Computed values

[DFT-PBEsol] cubic S1 Ti1 (space group #216): D(E) averaged from about 0.2 eV below to about 0.2 eV above EF = 1.384 states/eV per atom, ⟨vF⟩ = 2.529 10⁵ m/s, spin polarization around the Fermi energy = 39.33 %, largest local spin magnetic moment μ_spin = 0.455 μ_B
[DFT-PBE] rhombohedral Co3 Cu1 Ni1 (space group #160), -0.8% uniaxial strain along [0001]: D(E) averaged from about 0.2 eV below to about 0.2 eV above EF = 0.898 states/eV per atom, spin polarization around the Fermi energy = -64.97 %, largest local spin magnetic moment μ_spin = 1.615 μ_B
[DFT-r2SCAN] Si2CGe (space group Cm): D(E) averaged from about 0.2 eV below to about 0.2 eV above EF = 0.101 states/eV per atom
[RPBE] Ni2GaAl (space group P4/mmm), +2% biaxial strain in the (110) plane: D(E) averaged from about 0.2 eV below to about 0.2 eV above EF = 0.460 states/eV per atom, ⟨vF⟩ = 6.443 10⁵ m/s, strain energy per atom = 3.933 meV atom⁻¹, average in-plane stress (σxx + σyy)/2 (tensile > 0) = 2.466 GPa
[LDA (VWN)] orthorhombic Co1 Cu3 Ni2 (space group #47), -2% uniaxial strain along [010]: D(E) averaged from about 0.2 eV below to about 0.2 eV above EF = 0.850 states/eV per atom, spin polarization around the Fermi energy = -56.34 %, largest local spin magnetic moment μ_spin = 1.708 μ_B
[DFT-PBEsol] monoclinic Cd1 Hf4 Pt1 (space group #12): D(E) averaged from about 0.2 eV below to about 0.2 eV above EF = 0.608 states/eV per atom
[WC] cubic Hf1 V1 (space group #221) (remark: not the ground state): D(E) averaged from about 0.2 eV below to about 0.2 eV above EF = 1.471 states/eV per atom, ⟨vF⟩ = 3.015 10⁵ m/s, spin polarization around the Fermi energy = -26.70 %, largest local spin magnetic moment μ_spin = 1.560 μ_B
[DFT-PBE] NbN (space group Fm-3m): D(E) averaged from about 0.2 eV below to about 0.2 eV above EF = 0.501 states/eV per atom, ⟨vF⟩ = 8.146 10⁵ m/s
[LDA+SOC] hexagonal Ag1 In1 (space group #187), +0.75% uniaxial strain along [11-20]: D(E) averaged from about 0.2 eV below to about 0.2 eV above EF = 0.320 states/eV per atom, ⟨vF⟩ = 10.81 10⁵ m/s
[WC] L12 Fe3Ni (space group #221): D(E) averaged from about 0.2 eV below to about 0.2 eV above EF = 1.428 states/eV per atom, ⟨vF⟩ = 2.568 10⁵ m/s, spin polarization around the Fermi energy = 22.09 %, largest local spin magnetic moment μ_spin = 1.769 μ_B
[SCAN] tetragonal As2 Co2 Sr1 (space group #139): D(E) averaged from about 0.2 eV below to about 0.2 eV above EF = 0.870 states/eV per atom
[DFT-PBEsol] hexagonal Ag2 As1 Sb1 Sr2 (space group #187) (remark: doubtful): D(E) averaged from about 0.2 eV below to about 0.2 eV above EF = 0.030 states/eV per atom
[DFT-PBEsol] tetragonal Fe1 Mn1 Ni5 Pt1 (space group #123), -3% biaxial strain in the (100) plane: D(E) averaged from about 0.2 eV below to about 0.2 eV above EF = 0.856 states/eV per atom, spin polarization around the Fermi energy = -26.97 %, largest local spin magnetic moment μ_spin = 3.206 μ_B, strain energy per atom = 20.96 meV atom⁻¹, average in-plane stress (σxx + σyy)/2 (tensile > 0) = -10.15 GPa
[TPSS] TaNbS4 (space group P-6m2), +1.6% biaxial strain in the (0001) plane: D(E) averaged from about 0.2 eV below to about 0.2 eV above EF = 0.885 states/eV per atom
[DFT (LDA)] Sr3Ca3Au2ZnHg (space group Amm2), +1.2% biaxial strain in the (001) plane (remark: doubtful): D(E) averaged from about 0.2 eV below to about 0.2 eV above EF = 0.572 states/eV per atom
[RPBE] hexagonal ordered W0.5Mo0.5Co3 (space group #187): D(E) averaged from about 0.2 eV below to about 0.2 eV above EF = 0.750 states/eV per atom, spin polarization around the Fermi energy = -5.81 %, largest local spin magnetic moment μ_spin = 0.309 μ_B